Simulation summary

compound  space group  system  functional  remark  result
α-cristobalite SiO2(101) with 4.9 single silanols per nm²  -  C atom (in C10H10LaO3; bonded to H, O and 2 C; one of 2 alike) of the adsorbed product of the step O-La(C5H5)2* + O3 → O-La(C5H5)(C5H5O3)* (earlier: LaCp3 binds at O-H and loses Cp as CpH), coverage 0.61 per nm²  r2SCAN ΔSCF on r2SCAN+rVV10 geometries  not checked against measurements; the product may have lower forms  initial-state part of the C 1s shift (relative to C bonded to H, 2 C and La in gaseous LaCp3) 1.90 eV
bare h-La2O3(0001)  -  C atom (bonded to 3 H and N; one of 8 alike) of intact adsorbed Hf(NMe2)4, coverage = 0.83/nm2  r2SCAN ΔSCF on r2SCAN+rVV10 geometries  not checked against measurements  initial-state part of the C 1s shift (relative to C bonded to 3 H and N in gaseous Hf(NMe2)4, a mean over 8 such atoms) 0.23 eV
β-Si3N4(0001) with 6.0 NH2 and 6.0 NH per nm²  -  C atom (in C6H20N4Ta; bonded to 3 H and N; one of 6 alike) of the adsorbed product of the step N-Ta(NMe2)4* + NH3 → N-Ta(NH2)(NMe2)3* + HNMe2 (earlier: Ta(NMe2)5 binds at N-H and loses NMe2 as HNMe2), coverage 0.67 per nm²  r2SCAN ΔSCF on r2SCAN+rVV10 geometries  not checked against measurements; the product may have lower forms  initial-state part of the C 1s shift (relative to C bonded to 3 H and N in gaseous Ta(NMe2)5) -0.17 eV
h-BN  P63/mmc  C on B's site next to a vacancy of B, at the measured lattice, charge -2, atom: C with 3 N at 1.28 to 1.43 Å, part of the defect  r2SCAN ΔSCF  such values missed their lab check  initial-state part of the C 1s shift (relative to C on N's site at charge -1) 6.22 eV
uncovered (0001) face of ruthenium  -  C atom (in C6H18N3Ti; bonded to 3 H and N; C-N 1.44 Å) of the adsorbed product of the step Ti(NMe2)4 → Ti(NMe2)3* + NMe2*, coverage = 0.99/nm2  r2SCAN ΔSCF on r2SCAN+rVV10 geometries  not checked against measurements; the product may have lower forms  initial-state part of the C 1s shift (relative to C bonded to 3 H and N in gaseous Ti(NMe2)4, a mean over 8 such atoms, after adding the adsorbate-free surface's work function) 1.55 eV
uncovered (0001) face of cobalt  -  C atom (in CH3Zn; bonded to 3 H and Zn) of reacted ZnMe2 (split into CH3Zn (on Co) and CH3 (on Co)), coverage = 1.19/nm2  r2SCAN ΔSCF on r2SCAN+rVV10 geometries  not checked against measurements; other products may be lower  initial-state part of the C 1s shift (relative to C bonded to 3 H and Zn in gaseous ZnMe2, after adding the adsorbate-free surface's work function) 0.64 eV
bare a-InGaZnO4  -  C atom (in C5HF6O2; bonded to 3 F and C; one of 2 alike) of reacted hexafluoroacetylacetone (enol) (split into C5HF6O2 (on In and Zn) and H (on O)), coverage = 0.86/nm2  r2SCAN ΔSCF on r2SCAN+rVV10 geometries  not checked against measurements; one small patch, and a learned potential made the glass; other products may be lower  initial-state part of the C 1s shift (relative to C bonded to 3 F and C in gaseous Hhfac, a mean over 2 such atoms) 0.32 eV
bare TiN(100)  -  C atom (in C4H10AlO; bonded to H, O and 2 C) of the adsorbed product of the step AlMe2(OiPr) → AlMe(OiPr)* + Me*, coverage 0.86 per nm²  r2SCAN ΔSCF on r2SCAN+rVV10 geometries  not checked against measurements; the program warned about the relaxation's electronic state; the product may have lower forms  initial-state part of the C 1s shift (relative to C bonded to H, O and 2 C in gaseous AlMe2(OiPr), after adding the adsorbate-free surface's work function) 0.28 eV
amorphous Al2O3 surface with F at an areal density of 7.2 atoms/nm²  -  C atom (bonded to 2 O) of intact adsorbed CO2, coverage = 0.90/nm2  r2SCAN ΔSCF on r2SCAN+rVV10 geometries  not checked against measurements; one small patch, and a learned potential made the glass; the surface is metastable, as it has a lower form  initial-state part of the C 1s shift (relative to C bonded to 2 O in gaseous CO2) 2.19 eV
uncovered (0001) face of titanium  -  C atom (in C6H12NSi2; bonded to 3 H and Si; C-Si 1.86 Å) of reacted SiMe3(NHSiMe3) (split into C6H12NSi2 (on Ti) and 7 × H (on Ti)), coverage = 0.84/nm2  r2SCAN ΔSCF on r2SCAN+rVV10 geometries  not checked against measurements; other products may be lower  initial-state part of the C 1s shift (relative to C bonded to 3 H and Si in gaseous SiMe3(NHSiMe3), after adding the adsorbate-free surface's work function) 1.56 eV
pristine AlN (10-10) facet  -  C atom (bonded to 2 C and F) of intact adsorbed hexafluorobutadiene, coverage = 1.08/nm2  r2SCAN ΔSCF on r2SCAN+rVV10 geometries  not checked against measurements; at best metastable, as a reacted form is lower  initial-state part of the C 1s shift (relative to C bonded to 2 C and F in gaseous C4F6) -0.34 eV
SiO2 on the polar faces of 4H-SiC  -  C atom (bonded to 1 H at 1.10 Å and 3 Si at 1.86 to 1.87 Å; bonded to the added H; 1.0 Å into the 4H-SiC from the interface at the Si face (0001) of 4H-SiC) at a Si vacancy with added 3 H (charge 0; spin moment 1 μB; 3.1 Å into the 4H-SiC from the interface at the Si face (0001) of 4H-SiC) in a stack  PBEsol ΔSCF on HSE06 geometries  atoms' shifts narrowly missed their lab check; one small model of the interface  initial-state part of the C 1s shift (relative to the same atom without the defect) -0.25 eV; final-state (screening) part of the C 1s shift (relative to the same atom without the defect) 0.31 eV
uncovered (111) face of aluminum  -  C atom (bonded to 3 H and C; one of 2 alike) of intact adsorbed acetylacetone (enol), coverage = 0.91/nm2  r2SCAN ΔSCF on r2SCAN+rVV10 geometries  not checked against measurements  initial-state part of the C 1s shift (relative to C bonded to 3 H and C in gaseous Hacac, a mean over 2 such atoms, after adding the adsorbate-free surface's work function) 0.09 eV
β-Ga2O3 (010) surface without adsorbates  -  C atom (in CHO2; bonded to H and 2 O) of reacted HCOOH (split into CHO2 (on Ga) and H (on O)), coverage = 0.73/nm2  r2SCAN ΔSCF on r2SCAN+rVV10 geometries  not checked against measurements; the surface is metastable, as it has a lower form; other products may be lower  initial-state part of the C 1s shift (relative to C bonded to H and 2 O in gaseous HCOOH) 1.59 eV